Simulation summary

HfZrN (P3m1) / r2SCAN / resistivity ρ at 300 K 57.6 μΩ-cm
NNbO (I4_1md, tetragonal) / r2SCAN / cell parameter a 3.917 Å / length of lattice vector c 10.30 Å / mass density 5.168 g/cc / mean NN distance 1.938 Å
C2CaNi (Amm2, orthorhombic) / vdW-DF-C09 / theoretical band gap 0.00 eV
Ca2O4Zr (Pbam, orthorhombic) / HSE06 / theoretical band gap 5.49 eV
As2In4NSb (I-4, tetragonal) / PET-MAD-S 1.6 (machine-learned potential) / lowest Γ-point phonon frequency excluding acoustic modes (imaginary reported as negative) 53.14 cm^-1
Br6Rb3Y (R-3, rhombohedral) / HSE06 / volume 42.3 Å³/atom
Al3Co4W (I4/mmm, tetragonal) / PBEsol / ΔEf -0.42 eV per atom
SrPt2Zn3 (P6/mmm), +1.12% shear strain between [11-20] and [1-100] / r2SCAN / mean NN distance 2.700 Å / minimum distance from Zn to its nearest neighbors 2.598 Å / maximum distance from Zn to its first-shell neighbors 2.800 Å
InSe (I4/mmm, tetragonal) / r2SCAN+D3(BJ) / volume 24.6 Å³/atom
Pd3V (Pm-3m, cubic), uniaxially strained by +1.5% along [111] / r2SCAN (remark: not the ground state; without LO-TO splitting) / ω_max(Γ) 216 cm^-1
BrCl5Cs2Li4 (I-42m, tetragonal) / PBEsol (remark: doubtful) / hole effective mass (harmonic mean over directions) 1.936 m₀
BaCa2F6 (Immm, orthorhombic) / optB88-vdW / theoretical Eg (direct) 6.814 eV
ordered K0.75Rb0.25MgBi (I4mm, tetragonal) / PBEsol / volume 33.6 Å³/atom
Li2SSe2Si (Imm2, orthorhombic) / LDA / theoretical band gap 0.42 eV
CGe8Si (Imm2, orthorhombic), -3.6% biaxial (001) strain at constant perpendicular cell length / HSE06 / E(ε) − E(0) 36.46 meV/atom / average in-plane stress (tensile positive) -8.727 GPa
zinc-blende GaN (F-43m) / PET-OMat-S (machine-learned potential) / direction-averaged lattice contribution to the thermal conductivity at 300 K 195.6 W/m-K / κl,avg (300 K, no isotope scattering) 280.6 W/m-K; vs experiment: GaN (wurtzite, P63mc): thermal conductivity = 2 W/(cm K)
AlPdRhZr (I-4m2, tetragonal) / r2SCAN / volume 16.0 Å³/atom
F6NaNb (Fm-3m, cubic) / RS-DDH / theoretical band gap 11.24 eV
Mo3Rh2Pt (P-6m2) / PBEsol / ΔEf -0.14 eV per atom
BiLu2O6Sb (R3, rhombohedral) / PBEsol / hole effective mass (harmonic mean over directions) 3.423 m₀ / G_Hill 29.86 GPa / Young's modulus E in the Hill approximation 71.16 GPa / maximum phonon frequency at Γ (simulation cell) 641.8 cm^-1 / energy relative to the composition-weighted average of LuBiO3 and LuSbO3 in their R3c forms 14.94 meV/atom / VRH Poisson's ratio 0.192
Pb3Cl3IBr2 (R3) / HSE06+BSE / refractive index at 589 nm including excitonic effects 2.483
AgAlSe8Tl4 (P-42m, tetragonal) / r2SCAN+SOC / volume 29.4 Å³/atom
GaY4N5 (Imm2) / PET-OMat-S+D3(BJ) (machine-learned potential) / G_Hill 31.99 GPa / Young's modulus E in the Hill approximation 87.89 GPa / VRH Poisson's ratio 0.374 / aggregate compressional wave velocity VP 5.653 km/s / speed of sound (shear waves, polycrystal) 2.540 km/s / Debye temperature from elastic constants 334.4 K
MoTaW2 (F-43m, cubic) / PBEsol / K0 287 GPa